DFT results

[DFT-HSE06] carbon interstitial close to the amorphous HfO2/amorphous In3GaZn2O8 interface, 0.9 Å into the amorphous In3GaZn2O8 from interface 2, bonded to 3 O at charge +4, bonded to 1 In + 2 O at charge +2 (remark: one site in one model; one charge is only metastable; the glass itself may hold the carrier; includes a wider rearrangement of the stack; not converged with the cell's size; its depth differs with its charge; this method missed its lab check): (+4/+2) charge transition level above the a-In3GaZn2O8 VBM = 3.14 eV, (+4/+2) charge transition level below the CBM of amorphous In3GaZn2O8 = -0.87 eV, (+4/+2) charge transition level above the a-HfO2 VBM = 3.13 eV, (+4/+2) charge transition level below the CBM of amorphous HfO2 = 2.42 eV
[DFT-r2SCAN] oxygen interstitial close to the amorphous Al2O3/amorphous In3GaZn2O8 interface, interface 2, 1.4 Å into a-Al2O3, bonds to 1 Al + 2 O (q = +2) and to 3 Al + 1 In (q = -2) (remark: one site in one model; one charge is only metastable; the glass itself may hold the carrier; the same calculation in HSE06 missed its lab check): (+1/0) charge transition level above the a-In3GaZn2O8 VBM = -0.70 eV